The (La_{Hf}–Y_{Hf}) defect complex in HfO2 (hafnia) (No. 29) was studied in HSE06 hybrid DFT (remark: the host may rearrange around La_Hf–Y_Hf(+1); the host may rearrange around La_Hf(+1)), where its complex binding energy for (La_{Hf}-Y_{Hf})• from La_{Hf}• + Y_{Hf}× (energy released on pairing) equals 0.71 eV.